r2SCAN-D4//ωB97X-D3(BJ) gives gaseous IrF(NH2) (name: amidofluoroiridium) (remark: not checked against measurements) an E(neutral) − E(anion) at the anion's equilibrium geometry of 2.09 eV.
r2SCAN-D4//ωB97X-D3(BJ) gives gaseous tBu-dad (name: 1,4-di-tert-butyl-1,4-diazabutadiene) (remark: not checked against measurements) an E(neutral) − E(anion) at the anion's equilibrium geometry of 0.74 eV.
PBE0-D3(BJ)//ωB97X-D3(BJ) gives gaseous Hf(SiMe3)(OMe)3 (name: trimethoxo(trimethylsilyl)hafnium) (remark: not checked against measurements; the ion is at best metastable) an E(neutral) − E(anion) at the anion's equilibrium geometry of 0.71 eV.
r2SCAN-D4//ωB97X-D3(BJ) predicts that gaseous AlF3(PMe3) (name: trifluoro(trimethylphosphine)aluminium) (remark: not checked against measurements; the ion is at best metastable) has an anion VDE (anion is a weakly bound complex of fragments) of 2.52 eV.
r2SCAN-D4//ωB97X-D3(BJ) predicts that gaseous MoCl(CO)2 (name: dicarbonylchloromolybdenum) (remark: not checked against measurements) has an E(neutral) − E(anion) at the anion's equilibrium geometry of 2.87 eV.
B2GP-PLYP-D3(BJ)//ωB97X-D3(BJ) predicts that gaseous HfH (name: hafnium monohydride) (remark: not checked against measurements; spin-contaminated) has an E(neutral) − E(anion) at the anion's equilibrium geometry of 0.36 eV.
ωB97M-V//ωB97X-D3(BJ) predicts that gaseous Os(OH)2 (name: dihydroxoosmium) (remark: not checked against measurements) has an E(neutral) − E(anion) at the anion's equilibrium geometry of 2.16 eV.
PBE0-D3(BJ)//ωB97X-D3(BJ) predicts that gaseous ZnMeF (name: fluoro(methyl)zinc) (remark: not checked against measurements; the ion is at best metastable) has an E(neutral) − E(anion) at the anion's equilibrium geometry of 0.93 eV.
ωB97M-V//ωB97X-D3(BJ) gives gaseous MeNO2 (name: nitromethane) (remark: not checked against measurements) an E(neutral) − E(anion) at the anion's equilibrium geometry of 1.05 eV.
ωB97M-V//ωB97X-D3(BJ) predicts that gaseous RhHCl2 (name: dichlorohydridorhodium) (remark: not checked against measurements) has an E(neutral) − E(anion) at the anion's equilibrium geometry of 3.73 eV.
r2SCAN-D4//ωB97X-D3(BJ) gives gaseous OsBr (name: osmium monobromide) (remark: not checked against measurements) an E(neutral) − E(anion) at the anion's equilibrium geometry of 2.34 eV.
CCSD(T)//ωB97X-D3(BJ) predicts that gaseous PH(NH2) (name: amidohydridophosphorus) (remark: not checked against measurements) has an E(neutral) − E(anion) at the anion's equilibrium geometry of 0.99 eV.
r2SCAN-D4//ωB97X-D3(BJ) gives gaseous RuOI (name: iodooxoruthenium) (remark: not checked against measurements; an electronic state is unsure; probably a little low, as the bonds to iodine come out too short) an E(neutral) − E(anion) at the anion's equilibrium geometry of 2.84 eV.